## MnTe2 in Cmcm
HSE03 results
highest spin magnetic moment among all atomic sites: 4.069 Bohr magnetons
experiment: MnTe2 (cubic, Pa-3): ordered moment = 5 μB (for Mn, 4.2 K)

## tetragonal zirconium nickel germanide ZrNi2Ge3 in #139, Si_Ge (7-fold site), 1 of 12 replaced
HSE06 results
near-Fermi-level density of states (DOS, window half-width ≈ 0.4 eV): 0.279 states/eV per atom

## cubic Cs2SiH6 in #225, (110) surface, 8.9 Å slab
r²SCAN results
ionization potential: 4.5 eV

## cubic MgHfIr2 intermetallic in #225, (110) surface, 4.5 Å slab
MS1 results
remark: doubtful
electron work function: 4.4 eV

## orthorhombic Ru2Co3 intermetallic in #71, (001) surface, 12.6 Å slab
r2SCAN+rVV10 results
net magnetic moment μ: 1.6 μB per atom

## trigonal HfTa3C2As2 in #156
HSE06 results
remark: doubtful: it includes the strain energy of another functional's geometry
ΔEf: -0.9 eV per atom

## monoclinic Li6AsPS2Se6 in #8
PET-OMAD-S (machine-learned potential) results
S-wave velocity of the polycrystalline material: 1.644 km s⁻¹
ΘD (elastic): 196.8 K

## orthorhombic Ta6RhPt5 intermetallic in #71, (001) surface, 11.8 Å slab
HSE06 results
remark: doubtful: it includes the strain energy of another functional's geometry
surface energy γ: 2.9 J/m2

## hexagonal scandium telluride ScTe in #194, Zr_Sc, 1 of 16 replaced
HSE06 results
remark: doubtful
substitution energy: 0.8 eV

## monoclinic Ti8CdCu3 intermetallic in #12
optB88-vdW results
remark: doubtful: it includes the strain energy of another functional's geometry
mixing enthalpy with respect to I4/mmm Ti2Cu and I4/mmm Ti2Cd: 40.99 meV/atom

## trigonal Y3AsTe2 in #164
r²SCAN results
near-Fermi-level density of states (DOS, window half-width ≈ 0.4 eV): 0.474 states/eV per atom

## Sr2Sn2Bi intermetallic, (110) film, ca. 9 Å thick, in the ordered crystal's own setting, outermost Sn sites occupied by Ge
TM results
theoretical Eg: 0.0 eV